DFT results

Q: What does r2SCAN give for Sc4AuC3 (P63/mmc)?
A: The electronic density of states N(EF) with SO coupling is 0.32 per eV per atom.

Q: What does r2SCAN give for Ni2Pt6Sn (C2/m)?
A: The electronic density of states N(EF) with SO coupling is 0.82 per eV per atom.

Q: What does r2SCAN give for ordered TaW0.5Mo0.5 (Fm-3m)?
A: The electronic density of states N(EF) with SO coupling is 0.73 per eV per atom.

Task: estimate the r2SCAN result for FeNiRhIr (Pmm2).
Answer: electronic density of states N(EF) with SO coupling 0.70 per eV per atom and cohesive energy including spin-orbit coupling 5.28 eV atom⁻¹

Task: estimate the r2SCAN result for Ca2Ag3ZnSn4 (P-4m2).
Answer: electronic density of states N(EF) with SO coupling 0.30 per eV per atom

Q: What does r2SCAN give for In3Sn (P4/mmm)?
A: The electronic density of states N(EF) with SO coupling is 0.47 per eV per atom.

Task: estimate the r2SCAN result for Pd6SnTe (P4/mmm).
Answer: electronic density of states N(EF) with SO coupling 0.63 per eV per atom

Task: estimate the r2SCAN+rVV10 result for Ba2CeMg2Bi4 (C2/m).
Answer: electronic density of states N(EF) with SO coupling 0.19 per eV per atom

Q: What does r2SCAN give for TaCrSi4 (C2/m)?
A: The electronic density of states N(EF) with SO coupling is 0.31 per eV per atom and the cohesive energy including spin-orbit coupling is 5.19 eV atom⁻¹.

Task: estimate the r2SCAN result for ScNi2Sb (P63/mmc).
Answer: electronic density of states N(EF) with SO coupling 0.74 per eV per atom

Q: What does r2SCAN give for Mg4PtAu (R-3m)?
A: The electronic density of states N(EF) with SO coupling is 0.32 per eV per atom.

Task: estimate the r2SCAN+rVV10 result for Cs3Pb4Cl12 (Im-3).
Answer: electronic density of states N(EF) with SO coupling 0.17 per eV per atom

Task: estimate the r2SCAN result for Mo2Ir5Pd (Amm2).
Answer: electronic density of states N(EF) with SO coupling 0.67 per eV per atom

Task: estimate the r2SCAN result for Hf6ZnIn5 (Cmmm).
Answer: electronic density of states N(EF) with SO coupling 0.61 per eV per atom

Task: estimate the r2SCAN result for RaHg4 (I4/mmm).
Answer: electronic density of states N(EF) with SO coupling 0.39 per eV per atom

Task: estimate the r2SCAN result for La3IrGa3Si2 (P-62m).
Answer: electronic density of states N(EF) with SO coupling 0.26 per eV per atom